Simulation summary

| Crystal | Space group | Case | Method | Remark | Result |
|---|---|---|---|---|---|
| P on Si's site with added H near the interface of SiO2 on Si0.75Ge0.25(001) strained to Si | - | located in Si₀.₇₅Ge₀.₂₅, interface 1 at a distance of 3.5 Å | HISS | one site in one model; shallow levels aren't counted; the passivant doesn't stay bonded at the defect | stable charge with the Fermi level at the VBM of Si0.75Ge0.25 2 e; stable charge with the Fermi level at the CBM of Si0.75Ge0.25 0.00 e |
| clean aluminum (111) surface | - | ordered monolayer of the carboxylic acid C13H23F3O2 (R-COOH → RCOO* + ½ H2, R = 12,12,12-trifluorododecyl), areal density 3.63 nm⁻², 1-molecule supercell | rev-vdW-DF2 | this kind of calculation missed its lab check | monolayer thickness (from the uncoated surface's top atom to the molecules', not counting H) 14.3 Å |
| a-In-Ga-O (cation ratio In:Ga = 1:5) | - | O atom (bonded to 1 In and 2 Ga; to 1 In and 3 Ga without the defect; 2.04 Å from the defect) at interstitial H (charge -1; as a hydroxyl; nearest metals Ga at 2.4 Å, Ga at 2.6 Å, Ga at 2.7 Å, Ga at 2.7 Å and Ga at 2.8 Å) | DFT-r2SCAN | such values missed their lab check; a learned potential made the glass; metals trap two of the electrons, and in HSE06 such forms are almost never as stable as charge +1 | quadrupole coupling C_Q of ¹⁷O 3.90 MHz; field-gradient asymmetry η 0.35 |
| bare monoclinic HfO2(-111) | - | band of the Hf-F stretch of F bonded to Hf and Mo (mixed with the Mo-F stretch of F bonded to Hf and Mo; the 2nd highest in wavenumber of 3 such; one mode per cell) at the reacting site after the step MoF6 → MoF5* + F*, 1.3 nm² cell | rev-vdW-DF2 | other bonds also changed, which the equation doesn't show; the product may have lower forms | mean length of the stretching bonds 2.127 Å |
| bare AlN(101̄0) | - | band of the antisymmetric Al-N stretch of N bonded to three Al and Hf (mixed with the Hf-N stretch of N bonded to three Al and Hf; the highest in wavenumber of 3 such; one mode per cell) at the reacting site after the step Hf(NMe2)4 → Hf(NMe2)3* + NMe2*, supercell cross-section 0.9 nm² | HSE06-D3(BJ) | not checked against measurements; this method's intensities are noisy here, and weak ones by twofold or more; the product may have lower forms | infrared intensity (per cell, field normal to the surface) 49 km/mol |
| V_In centre in the near-interface region of Al₂O₃ on cation-terminated In₀.₅Ga₀.₅As(001) | - | 3.3 Å into the In0.5Ga0.5As from interface 2, the lower cation-terminated (001) face of In0.5Ga0.5As against Al2O3, at a site bonded to 4 As, Fermi level at the VBM of In0.5Ga0.5As, against tetragonal In | DFT-HSE06 | one site in one model; includes a wider rearrangement of the stack; the defect moves or rebonds away from this site; a hybrid's energy for a metal is a doubtful reference; not checked against measurements | formation energy (charge 0) 2.58 eV; formation energy (charge -1) 2.38 eV |
| gas-phase ion-pair formation e⁻ + ZrF(NMe2)2 → ZrF(NMe2)⁻ + NMe2⁺ (rearranged) + e⁻ | - | - | PBE0-D3(BJ)//ωB97X-D3(BJ) | not checked against measurements | thermochemical threshold energy at 0 K 9.24 eV |
| a-Ga-Zn-O (cation ratio Ga:Zn = 1:1) | - | Ga atom (neighbours O at 1.86, 1.88 and 1.89 Å; H at 1.56 Å; nearest metal Ga at 3.03 Å; 1.56 Å from the defect) at an O vacancy holding one H (charge -1; as H on metal; the missing O was bonded to 2 Ga and 1 Zn; nearest metals Ga at 1.7 Å, Ga at 2.0 Å, Zn at 2.2 Å, Ga at 3.6 Å and Ga at 3.6 Å) | DFT-r2SCAN | not checked against measurements; a learned potential made the glass; metals trap two of the electrons; without the cell's charged background, about 0.2 eV higher per unit of positive charge; with the core hole its sign may differ | initial-state Ga 1s binding-energy shift (relative to its element's mean in the defect-free film) 0.11 eV; initial-state Ga 1s binding-energy shift (relative to the same atom without the defect) -0.31 eV |
| monoclinic ZrO2 | P21/c | Ga on Zr's site next to N on O's site, charge +1, spin 1/2, on the O site with 3 Zr at a mean 2.09 Å, about C1 symmetry, nucleus: Zr with 7 O at 2.02 to 2.37 Å, 3.29 Å from the atom with the most spin | DFT-HSE06 | this charge is never the stable one; the isotropic part is numerically unsure by about 3 MHz; the isotropic part lacks core polarization | isotropic ⁹¹Zr hyperfine coupling a -8.72 MHz |
| reaction Al(CH3CH(CH2)CH3)2F* → Al(CH3CH(CH2)CH3)F* + CH3CH(CH2)CH3* on Al-terminated D023-ZrAl3(110) | - | - | RPBE//rev-vdW-DF2 | this method puts whole depositions too far uphill | reaction energy (each species adsorbed separately) -0.35 eV |
| 2L-CaI₂ (antiparallel, AbC AcB → AbC BaC sliding) | - | sites labeled bottom to top, uppercase for anions and lowercase for cations | DFT (LDA) | not checked against measurements; the LDA lacks long-range dispersion | interlayer binding energy 6.93 meV/Å² |
| the reaction cyclo[CH2CH2CH2CH2CH]* → cyclo[CH2CH2CH2CHCH]* + H* on Ir(100) | - | - | harmonic transition-state theory on rev-vdW-DF2 | this method missed its lab check on barriers | log10 of the forward rate constant in s⁻¹ (200 °C) 11.2; log10 of the forward rate constant in s⁻¹ (300 °C) 11.5; log10 of the forward rate constant in s⁻¹ (400 °C) 11.7; log10 of the backward rate constant in s⁻¹ (300 °C, per site at unit coverages) 4.8 |
| amorphous In-Ga-Zn oxide (In:Ga:Zn = 4:1:1) | - | O atom (bonded to 2 In, 1 Ga and 1 Zn; 3.11 Å from the defect) at interstitial H (charge -1; as H on metal; nearest metals Zn at 1.6 Å, In at 2.4 Å, Ga at 2.9 Å, In at 3.0 Å and In at 3.0 Å) | DFT-r2SCAN | such values missed their lab check; a learned potential made the glass; usually not the lowest form at this charge | quadrupole coupling C_Q of ¹⁷O 2.57 MHz; field-gradient asymmetry η 0.62 |
| CH₂NH₂* dissociation into CH₂* and NH₂* on the Co/Si-terminated CoSi₂(110) surface | - | - | r2SCAN+rVV10//rev-vdW-DF2 | not checked against measurements | reaction energy (each species adsorbed separately) -0.98 eV |
| gaseous SeCl(NEtMe) | - | name: chloro(ethylmethylamido)selenium | binary-encounter-Bethe (BEB) theory on G0W0 levels//ωB97X-D3(BJ) | this method missed its lab check | peak total electron-impact ionization cross section 19.1 Å² |
| silicon-doped tetragonal-phase Hf₀.₇₅Zr₀.₂₅O₂ (P42/nmc), doping level 3.12% of cation sites | - | cell and ions relaxed to zero stress, single Hf₂₃Zr₈SiO₆₄ SQS cell | r2SCAN+rVV10 | this method missed its lab check; the tetragonal cell is distorted, and is tetragonal only on average; functionals disagree widely; the atoms moved further after the cell was relaxed, which leaves some stress | mean static permittivity (at fixed strain) 39.1; lowest principal static permittivity (at fixed strain) 18.7; middle principal static permittivity (at fixed strain) 43.1; highest principal static permittivity (at fixed strain) 55.6 |
| H/Ru(0001) (1 ML, fcc hollow) | - | C atom (bonded to 3 H and N; one of 2 alike) of intact adsorbed SiH3(NMe2), surface coverage 0.99 nm⁻² | r2SCAN on r2SCAN+rVV10 geometries | - | Bader charge of C (ground state) 0.28 e; Bader charge of C (with the core hole, counting its charge) -0.77 e; adsorbate's gain of Bader electrons with the core hole (which overstates the charge transfer) 0.45 |
| substitutional Ca on the W site in freestanding 2H-WS₂ monolayer | - | - | r2SCAN+rVV10 | not checked against measurements | formation energy when neutral (from fcc Ca and bcc W) 2.61 eV |
| elementary step SiH₂CH₃* → CH₃* + SiH₂* over (Ni,Si)-terminated NiSi(010) indexed with b < a < c | - | - | harmonic transition-state theory on rev-vdW-DF2 | this method missed its lab check on barriers; a bond is so stretched that an adsorbate may be little more than its pieces | log10 of the forward rate constant in s⁻¹ (200 °C) 3.9; log10 of the forward rate constant in s⁻¹ (300 °C) 5.5; log10 of the forward rate constant in s⁻¹ (400 °C) 6.6 |
| a-In–Ga–Zn–O with cation ratio In:Ga:Zn = 1:1:4 | - | In atom (with a share of the trapped electrons; neighbours O at 2.17, 2.28, 2.29 and 2.44 Å; H at 2.02 Å; nearest metal In at 2.80 Å; 2.02 Å from the defect) at an O vacancy with one H 3.6 Å away (charge -1; as H on metal; the missing O was bonded to 2 In and 2 Zn; the metals nearest to the vacant site are In at 1.8 Å, In at 2.1 Å, Zn at 2.3 Å, Zn at 2.4 Å and In at 3.5 Å) | DFT-r2SCAN | such values missed their lab check, which had only other elements; a learned potential made the glass; it may ionize in a larger cell; metals trap two of the electrons, and in HSE06 such forms are almost never as stable as charge +1 | quadrupole coupling C_Q of ¹¹⁵In -175 MHz; field-gradient asymmetry η 0.75 |
| amorphous phase of Ta₅₄Ti₃₆N₁₀ | - | rapidly cooled from the liquid state | DFT-PBEsol | a learned potential made the glass | density 11.9 g/cm³ |
| substitutional Cl at the O site in a-InGaZnO with In:Ga:Zn = 5:1:3 | - | site mean | HSE06 (relaxed in HSE06) | a learned potential made the glass; not checked against measurements; a lower hop is often missed; one hop doesn't show how mobile it is | lowest single-hop barrier (charge +1, Cl moves to another place) 1.27 eV |
| a-Ga-Zn-O (cation ratio Ga:Zn = 5:1) | - | O atom (bonded to 2 Ga and 1 Zn; 2.94 Å from the defect) at an O vacancy (charge 0; the missing O was bonded to 2 Ga and 1 Zn; nearest metals Ga at 1.6 Å, Ga at 1.7 Å, Zn at 2.6 Å, Ga at 3.0 Å and Ga at 3.3 Å) | DFT-r2SCAN | not checked against measurements; a learned potential made the glass; with the core hole its sign may differ | initial-state O 1s binding-energy shift (relative to its element's mean in the defect-free film) -0.44 eV; initial-state O 1s binding-energy shift (relative to the same atom without the defect) -0.17 eV |
| O₃ on β-Si₃N₄(101̄0) with surface coverages of 4.5 NH₂/nm² and 4.5 NH/nm² | - | coverage 0.76 × 10¹⁴ cm⁻², molecular state | r2SCAN+rVV10 | the gap nearly closes, so it's sensitive to the cell and method; at best metastable, as a reacted form is lower in r2SCAN+rVV10 | deformation energy of the surface 0.31 eV; deformation energy of the adsorbate 0.17 eV; interaction energy of the deformed adsorbate and surface -1.23 eV; nonlocal dispersion term of the adsorption energy -0.17 eV; zero-point energy change on adsorption 0.00 eV; highest harmonic wavenumber of the adsorbate 1032 cm-1 |
| zinc-blende ZnSe | F-43m | vacancy of Zn next to a vacancy of Zn, charge -2, atom: Zn with 3 Se at 2.37 to 2.40 Å, 4.3 Å from the defect | HSE06 ΔSCF on r2SCAN geometries | such values missed their lab check, which had only other elements | core-level Zn 2p binding-energy shift (relative to the perfect crystal) 0.21 eV |
| carbon | Fd3̄m | Si_C at a 60-degree perfect dislocation, Burgers vector 1/2⟨110⟩, line along ⟨110⟩, glide plane (111), core structure: glide set, with a 5/7 ring and its core atoms paired along the line, one defect per 10.1 Å of line | DFT-r2SCAN | not checked against measurements | transition level above the bulk valence band (0/-1, at the core) 2.95 eV |
| silicon carbide | P6₃mc | P dopant on the C sublattice at the Si core of the 90° Shockley partial on the basal plane, 4H polytype, Burgers vector 1/3⟨1-100⟩, line along ⟨11-20⟩, glide plane (0001), core structure: glide set, with the double-period reconstruction, one defect per 12.3 Å of line | DFT-r2SCAN | this method missed its lab check in Si | binding energy to the dislocation (positive if they attract, Fermi level 0.48 eV above the valence band) 1.65 eV; binding energy to the dislocation (positive if they attract, Fermi level 2.4 eV above the valence band) 1.65 eV |
| Si₄O₅N₂ glass | - | reaction Si-O + H2 → Si-H + H-O of one molecule with one Si-O bond, at the TS for a typical Si–O bond with length 1.62 Å and Si–O–Si angle 124°, attacked Si having 3 O and 1 N neighbors, leaving O having 2 Si | r2SCAN+rVV10 | a learned potential made the glass; the attacked bond doesn't fully break | Bader charge of the attacked Si 3.17 e; Bader charge of the leaving O -1.54 e; Bader charge of the molecule's attacking H -0.62 e; Bader charge of the transferred H 0.59 e |
| breaking of the Si–N bond of SiF₂-NH by a water molecule with the aid of H₃PO₄ in aqueous medium (silicon nitride modeled as the ring cluster SiF₂NH(SiH₂NH)) | - | microsolvated by 3 extra waters, 1 mol/L etchant, associative route | ωB97M-V/C-PCM//B3LYP-D4 | this method missed its lab check | Gibbs energy of the product complex relative to the separated reactants (25 °C) -103.3 kJ/mol |
| the reactant complex of the gas-phase protolysis RuCl4 + (CH3)2NNH2 → Ru(CH3N(CH3)NH)Cl3 + HCl | - | singlet | ωB97M-V//ωB97X-D3(BJ) | not checked against measurements; a ground state's spin is unsure | enthalpy at 298 K relative to the separated reactants -116.7 kJ/mol |
| Si(100)-(2×1), with one Br on each dimer atom | - | etch step (*Si)2(*SiBr)SiBr + NH3(g) → (*Si)2(*SiBr)Si(NH2) + HBr(g) (NH3 replacing Br), 1.18 nm² cell | r2SCAN+rVV10 | not checked against measurements | adsorption energy before reaction (negative if bound) -0.20 eV; reaction energy (from the separated reactants to the separated products) 0.40 eV; reaction energy (from the separated reactants to the adsorbed products, before desorption) 0.18 eV; desorption energy of the gaseous product 0.22 eV |
| monoclinic gallium oxide | - | interstitial Fe atom (Feᵢ), charge state +3, 5 unpaired electrons, free-carrier scattering neglected, defect concentration 1 × 10²⁰ cm⁻³, T = 300 K, RTA | r2SCAN + T-matrix and Boltzmann transport | this method missed its lab check on dopants that give free carriers; the defect's scattering is probably a little low; leaves out scattering by the defect's spin or reorientation | phonon frequency (below which 50% of the heat is carried) 1.7 THz; phonon mean free path (below which 50% of the heat is carried) 83 nm |